According to HISS, Fe substituting for La in A-type La2O3 (net spin moment: 5 μB for charge 0, 4 μB for charge -1) (remark: the carrier changes its orbital on the way; one vibration describes it poorly; the host also self-traps holes; such barriers missed their lab check, and real ones can be far lower) has a hole capture barrier Eb (classical, CCD, initial charge state q = -1) of 0.91 eV and a Marcus-theory energy barrier to hole capture, initial charge -1 of 0.45 eV.
At the HISS level, C on Si's site next to F on C's site in 4H-SiC [P63mc] (on the hexagonal site of Si and the quasi-cubic site of C, and after taking an electron on the hexagonal site of C and the hexagonal site of Si, net spin 1 μB at charge -2 and 0 μB at charge -3, in a metastable form at charge -3) (remark: one charge is never the lowest (negative U); such barriers missed their lab check, and real ones can be far lower) shows a classical barrier to electron trapping by the defect in charge state -2, from configuration-coordinate curves of 0.07 eV and a nonradiative electron capture barrier in the Marcus approximation, charge state -2 before capture of 0.07 eV.
At the hybrid DFT (HSE06) level, W substituting for Hf next to interstitial H in ordered Hf0.5Zr0.5O2 [Pc] (spin state with total moment 1 μB for defect charge 0 and 2 μB for defect charge -1, metastable form of the defect at charge -1) (remark: the carrier changes its orbital on the way; from an extrapolated curve; such barriers missed their lab check, and real ones can be far lower) shows a classical barrier to electron trapping by the defect in charge state 0, from configuration-coordinate curves of 0.02 eV.
At the DFT (r2SCAN) level, N substituting for O next to Ta substituting for Hf in baddeleyite-type HfO2 (oxygen site having 3 hafnium neighbours, mean distance 2.08 Å, excess of spin-up over spin-down worth 0 μB at charge +2 and 1 μB at charge +1) (remark: one charge is never the lowest (negative U); the carrier changes its orbital on the way; one vibration describes it poorly; the host also self-traps holes; such barriers missed their lab check, and real ones can be far lower) shows a hole capture barrier Eb (classical, CCD, initial charge state q = +1) of 0.68 eV.
At the HISS level, Ca on Ga's site next to a vacancy of O in β-Ga2O3 [C2/m] (on the Ga site with 6 O neighbours at a mean 2.00 Å and the O site with 3 Ga neighbours at a mean 1.87 Å, net spin 1 μB at charge 0 and 0 μB at charge -1, in a metastable form at charge 0) (remark: one charge is never the lowest (negative U); the host also self-traps holes; such barriers missed their lab check, and real ones can be far lower) shows a hole capture barrier Eb (classical, CCD, initial charge state q = -1) of 0.50 eV and a Marcus-theory energy barrier to hole capture, initial charge -1 of 0.29 eV.
At the HISS level, Ti substituting for In next to an In vacancy in cubic In2O3 (6-fold O-coordinated In site (mean distance 2.18 Å) and 6-fold O-coordinated In site (mean distance 2.19 Å), total magnetic moment 1 μB for q = +1 and 0 μB for q = 0) (remark: one charge is never the lowest (negative U); such barriers missed their lab check, and real ones can be far lower) shows a classical barrier to electron trapping by the defect in charge state +1, from configuration-coordinate curves of 0.03 eV and a nonradiative electron capture barrier in the Marcus approximation, charge state +1 before capture of 0.03 eV.